Computed values

formula & space group & system & functional & remark & result \\
\hline
HBr/c(2×2)-Cl/Cu(100), θ(Cl) = 0.5 ML in fourfold hollow sites & - & molecular adsorption, coverage 0.99 nm⁻² & r²SCAN+rVV10 & - & length of the shortest Br-H···Cl H-bond, measured from the adsorbate H atom to the acceptor 2.53 Å; largest Δr(Br–H) upon adsorption 0.006 Å \\
GaAl3P4 & P-43m & Ta on Ga's site, an ordered alloy, with the pure elements as reservoirs & hybrid DFT (HSE06) & a hybrid suits this metal reservoir poorly; not checked against measurements & energy of defect formation with the Fermi level at the gap centre 2.16 eV; equilibrium charge state for a mid-gap Fermi level 1 e; charge-state +2 formation energy (E$_{F}$ at the VB maximum) 0.42 eV; charge-state +1 formation energy (E$_{F}$ at the VB maximum) 1.01 eV; charge-state 0 formation energy (E$_{F}$ at the VB maximum) 2.25 eV \\
wurtzite AlN & P6$_{3}$mc & S on the N site paired with S on the N site (SN–SN), charge 0, atom: S with 4 Al at 2.14 to 2.25 Å, part of the defect & HSE06 ΔSCF on r²SCAN geometries & such values missed their lab check, which had only other elements & S 2p XPS chemical shift vs. S on the N site (q = +1) -1.35 eV \\
oxidation of the Si-H bond of SiH(NH$_{2}$)$_{2}$-H (H-rich nitride or polysilazane cluster model) by H$_{2}$O$_{2}$(aq) & - & stepwise oxidation mechanism, 3 additional explicit waters, etchant concentration 1 mol/L & PBE0-D3(BJ)/SMD//B3LYP-D4 & this method missed its lab check & Gibbs free energy of association of the separated reactants into the reactant complex at 25 °C 12.4 kJ mol⁻¹; G$_{rel}$ of the 1st TS (Si–O formation with 2-fold H transfer, 25 °C, separated reactants as reference) 54.6 kJ mol⁻¹; Gibbs free energy of the first intermediate (adduct) relative to the separated reactants at 25 °C 42.3 kJ mol⁻¹; ΔG(IM2) relative to isolated reactants (adduct, T = 25 °C) -13.0 kJ mol⁻¹; G(TS3) − ΣG(isolated reactants) for Si–O bond making with H transfer at 25 °C 40.7 kJ mol⁻¹; Gibbs free energy of the third intermediate (adduct) relative to the separated reactants at 25 °C 21.4 kJ mol⁻¹ \\
CH3O adsorbed on Ir(111) precovered with 2.5 Me-amd per nm² & - & 1.61 nm² cell, Me-amd: N,N'-dimethylacetamidinate & rev-vdW-DF2 & - & shortest O–Ir bond length between adsorbate and surface 2.00 Å; largest C-H bond length inside the adsorbate 1.12 Å; d(C–O) in the adsorbate 1.39 Å \\
gas-phase abstraction Cu(Me-amd) + NH$_{2}$ → Cu(CH$_{3}$NC(CH$_{2}$)NCH$_{3}$) + NH$_{3}$ & - & Me-amd: N,N'-dimethylacetamidinate & ωB97X-D3(BJ) & - & partial atomic charge (Hirshfeld) on Cu in product 1 0.38 e; length of the newly formed N–H bond in the second product 1.01 Å; Mayer bond order between the newly bonded N and H atoms in the second product 1.00; Hirshfeld charge on N in the second product -0.33 e \\
the gas-phase dissociative ionization e⁻ + Ge(hmds)(OH) → Ge(hmds) + OH⁺ + 2 e⁻ & - & hmds: bis(trimethylsilyl)amido & B2GP-PLYP-D3(BJ)//ωB97X-D3(BJ) & not checked against measurements & thermodynamic threshold (T = 0 K) 17.30 eV \\
an O vacancy near the interface of amorphous La2O3 on amorphous SiO2 & - & 1.5 Å into the amorphous La2O3 from interface 2, total charge +1, reaction: H in the O vacancy → the vacancy + H on a nearby anion & r²SCAN + transition-state theory with a kT/h prefactor & one path at one site in one model; may include a change elsewhere in the stack; a lower spin state wasn't relaxed; not checked against measurements & lg(k$_{f}$/s⁻¹), ZPE-corrected, at 125 °C -20.8; lg(k$_{f}$/s⁻¹), ZPE-corrected, at 400 °C -6.8; log10 k$_{r}$ (s⁻¹, ZPE-corrected, T = 125 °C) 7.1; log10 k$_{r}$ (s⁻¹, ZPE-corrected, T = 400 °C) 9.7 \\
Sn substituting for one Ti atom at a depth of 3.8 Å in Si/Ti-terminated Ti$_{5}$Si$_{3}$(0001) & - & - & rev-vdW-DF2 & this method missed its lab check on pure metals & E$_{sub}$ (Sn replacing Ti, solid α-Sn and solid Ti references) 2.72 eV \\
Pca2₁ ZrO$_{2}$ with Ba on 3.12% and Mo on 3.12% of the cation sites & - & fully relaxed (zero stress), one Zr$_{30}$BaMoO$_{64}$ SQS realization, single ferroelectric domain, Voigt axes 1 ∥ long lattice vector and 3 ∥ P counted from fluorite & DFT (r2SCAN) & not checked against measurements & elastic tensor component C$_{11}$ 212 GPa; elastic tensor component C$_{22}$ 332 GPa; elastic tensor component C$_{33}$ 327 GPa; elastic tensor component C$_{23}$ 110 GPa; elastic tensor component C$_{13}$ 49 GPa; elastic tensor component C$_{12}$ 79 GPa \\
wurtzite ZnO(0001) surface bearing 5.6 bridging OH groups per nm² & - & etch step *Zn + *OH + HCl(g) + H2O(g) → *Zn-Cl + H2O(g) + H2O(g) (HCl turning OH into H2O, with H2O as the proton's relay), cell area 1.08 nm² & HSE06-D3(BJ)//r²SCAN+rVV10 & the polar slab has an unscreened field & calculated electronic band gap of the thin slab prior to the step, with surface states included 2.83 eV; slab valence band maximum (VBM) including surface states, relative to vacuum, before reaction -5.01 eV; lowest unoccupied level of the slab relative to the vacuum level before reaction -2.18 eV \\
cubic Y$_{2}$O$_{3}$ & Ia$\bar{3}$ & Si on the Y site (SiY), Y site in a shell of 6 O, mean radius 2.28 Å, charge states 0 and -1 with net moments of 1 μB and 0 μB respectively, the 0 state being metastable & HISS & it has rearranged away from the named sites; one charge is never the lowest (negative U); the host also self-traps holes; such values missed their lab check & vertical photoluminescence energy for hole capture at charge -1 2.89 eV; E$_{abs}$ for hole photoemission to the valence band from q = 0 (vertical) 6.02 eV \\
NH$_{3}$(ads) → NH$_{2}$(ads) + H(ads) on Mo(321) at a Cl precoverage of 7.2 nm⁻² & - & supercell area of 1.11 nm² & RPBE//rev-vdW-DF2 & - & activation barrier relative to the adsorbed reactant 1.20 eV; E$_{a}$,rev (from separately adsorbed products) 1.60 eV; ΔE$_{TS}$ relative to the clean surface (gas-phase reference for both) 0.59 eV \\
clean (001) face of TiSi$_{2}$ in the C54 structure & - & Cl atom (in Cl3Mo; bonded to Mo, and to Ti of the surface; one of 2 alike) of reacted MoCl5 (split into Cl3Mo (on Si and Ti) and 2 × Cl (on Ti)), θ = 0.64 nm⁻² & PBEsol ΔSCF on r²SCAN+rVV10 geometries & not checked against measurements; the thin slab distorts; the surface is metastable, as it has a lower form; may be in another magnetic state; other products may be lower & Cl 2p3/2 BE shift (after adding the work function of the surface without adsorbates, reference: Cl attached to H in HCl vapor) -4.70 eV \\
4H-SiC & P63mc & Mg on Si's site next to Ti on Si's site, 4H polytype, charge -1, spin 1/2, on the quasi-cubic site of Si and the quasi-cubic site of Si, about C1 symmetry, nucleus: Si with 4 C at 1.85 to 1.88 Å, 1.85 Å from the atom with the most spin & hybrid DFT (HSE06) & the isotropic part lacks core polarization & isotropic ²⁹Si hyperfine parameter A$_{iso}$ 30.3 MHz; anisotropic ²⁹Si hyperfine constant b (A∥ = a + 2b) 0.70 MHz \\
Al-terminated θ-CuAl$_{2}$(001)/Ta-terminated TaN(0001) (WC type) coincidence interface with W on the Cu site & - & substituting for Cu 3.1 Å from the interface plane, one solute atom per 1.08 nm², matched at 3:15 surface cells, rotated by 15°, TaN strained by 0.1% and -3.7% & DFT (r2SCAN) & not checked against measurements; an idealized interface, with no sites tried inside the TaN & E$_{seg}$ relative to a substitutional site in bulk CuAl$_{2}$ (negative if bound) -1.38 eV \\
a free-standing (100) film of 7 cation layers cut from tetragonal (P42/nmc) Hf0.5Zr0.5O2 & - & indexed on a 3.6 × 3.6 × 5.2 Å cell, Hf and Zr in alternate planes, bare & r²SCAN+rVV10 & not checked against measurements; it may have no barrier to the lower form; only metastable & magnitude of the in-plane cation–anion polar displacement at the film center 0.081 Å; out-of-plane polar displacement of cations relative to anions at the film centre (magnitude) 0.001 Å \\
the aqueous oxidation of the Ge-Si bond of Ge(SiH3)2(OH)-SiH3 (a cluster model of SiGe) by peracetic acid with HF & - & 3 further explicit waters, etchant at 1 mol/L, its parts already together, one-step oxidation & PBE0-D3(BJ)/SMD//B3LYP-D4 & this method missed its lab check; ωB97M-V's barriers for Ge and SiGe are far above those from measured etch rates & Gibbs energy of activation at 25 °C taken as the largest increase from the reactants or any preceding minimum on or off the reaction path 63.8 kJ mol⁻¹; log10 of the per-bond transition state theory rate in s⁻¹ at 25 °C with 1 M preformed etchant complex 1.6 \\
Pb-doped 3C-SiC (F-43m) with 6.25% of the C sites substituted (3.0×10²¹ cm⁻³) & - & neutral dopants in a periodic supercell, undoped r2SCAN lattice parameters, without SOC & DFT (r2SCAN) & not checked against measurements; the doped cell is a semimetal; the valence band edge is ill-defined & calculated average energy of the next-to-lowest dopant band within the band gap, referenced to the valence-band maximum 0.97 eV; calculated lower band edge of the next-to-lowest impurity band in the gap, above E$_{V}$ 0.63 eV; calculated upper edge of the second-lowest in-gap impurity band relative to the VBM 1.39 eV; fractional occupancy of the second-lowest impurity band within the band gap 99 %; localisation on Pb of the next-to-lowest impurity band in the gap 31 %; share of the second-lowest impurity band in the gap residing on Pb's neighboring atoms 20 % \\
amorphous In-Ga oxide (In:Ga = 3:1) & - & O atom (bonded to 4 In at 2.09 to 2.64 Å), defect-free, quenched sample 7 & r²SCAN with semicore states & such values missed their lab check; a learned potential made the glass & C_Q (e²qQ/h) of ¹⁷O 3.23 MHz \\
bare anatase TiO2(101) & - & ordered monolayer of the alcohol C10H5F17O (R-OH → RO* + H*, R = 1H,1H,2H,2H-perfluorodecyl, H* on a surface anion), 2.58 molecules per nm², 1 per cell & rev-vdW-DF2 & this kind of calculation missed its lab check; protons moved, so the layer isn't quite the equation's product & d$_{SAM}$ (top uncoated-surface atom to top adsorbate atom, excl. H) 10.1 Å \\
Ru(10$\bar{1}$5) surface reaction Ru(cyclo[CH$_{2}$CHCHCHCHCH])* → Ru* + cyclo[CH$_{2}$CHCHCHCHCH]* in the presence of 11.8 O per nm² & - & supercell area of 1.35 nm² & harmonic transition-state theory on rev-vdW-DF2 & this method missed its lab check on clean surfaces' barriers; the layer rearranges into a higher form than its reference, and a lower one may exist; the barrier may be too high, as the path starts above the reactants' lowest state; the search may have missed a lower arrangement of the layer; a lower path may have been missed; only an estimate, as no saddle converged & log10 of the forward rate constant in s⁻¹ at 200 °C -4.3; log10 of the forward rate constant in s⁻¹ at 300 °C -1.3; log10 of the forward rate constant in s⁻¹ at 400 °C 0.8 \\
ZrB2 & P6/mmm & Ag on Zr's site & optB86b-vdW on r²SCAN geometries & not checked against measurements; may not be converged with the cell's size & Ag impurity formation energy, referenced to bulk Ag and bulk Zr 5.83 eV \\
a-As$_{2}$Se$_{3}$ & - & reaction Se-Se + H2O → Se-OH + H-Se of one molecule with one Se-Se bond, one 2.37 Å bond taken as representative, with the attacked Se bonded to 1 Se and 1 As and the leaving Se bonded to 1 Se and 1 As at an angle of 101° to the bond & r²SCAN+rVV10 & this method missed its lab check on reaction energies; a learned potential made the glass & reaction energy ΔE referenced to the isolated molecule and the bare glass, negative if favorable 1.10 eV \\